Q: What does r2SCAN+rVV10 give for a single Mo adatom on a pseudomorphic Mo monolayer on Ta(110) (remark: the added element's arrangement is assumed)?
A: The distance to the nearest Mo atom (at the easiest hop's saddle) is 2.31 Å, the height above the clean surface's outermost atom (at the easiest hop's saddle) is 1.76 Å, the Bader charge (at the easiest hop's saddle) is -0.10 e and the magnitude of its Hirshfeld spin moment (at the easiest hop's saddle) is 0.00 μB.

Task: estimate the r2SCAN+rVV10 result for a Cu adatom on Mo(110).
Answer: distance to the nearest Mo atom (at the easiest hop's saddle) 2.48 Å, height above the clean surface's outermost atom (at the easiest hop's saddle) 2.01 Å, Bader charge (at the easiest hop's saddle) -0.23 e and magnitude of its Hirshfeld spin moment (at the easiest hop's saddle) 0.00 μB

Task: estimate the rev-vdW-DF2 result for F/β-Mo$_{2}$N(001) (single adatom, clean surface).
Answer: distance to the nearest Mo atom (at its lowest site) 1.92 Å, height above the clean surface's outermost atom (at its lowest site) 1.73 Å, Bader charge (at its lowest site) -0.67 e and magnitude of its Hirshfeld spin moment (at its lowest site) 0.00 μB

Q: What does r2SCAN+rVV10 give for a single Ru adatom on two layers of pseudomorphic Mo on W(110) (remark: the added element's arrangement is assumed)?
A: The distance to the nearest Mo atom (at its lowest site) is 2.36 Å, the height above the clean surface's outermost atom (at its lowest site) is 1.78 Å, the Bader charge (at its lowest site) is -0.62 e and the magnitude of its Hirshfeld spin moment (at its lowest site) is 0.00 μB.